Computed values

aqueous conversion of [Ru(HO2)3(H2O)3]⁺ (distorted octahedral, singlet, ligand bound by 3 O, protonated at O ×3) to [Ru(HO2)3(H2O)3]⁺ (octahedral, triplet, ligand bound by 3 O, protonated at O ×3), ligand, in any protonation state: peroxide | PBE0-D3(BJ)/SMD//B3LYP-D4 with no outer waters (remark: not checked against measurements; a structure keeps a stray imaginary mode) | standard Gibbs energy difference (products − reactants) at 25 °C: 12.9 kJ/mol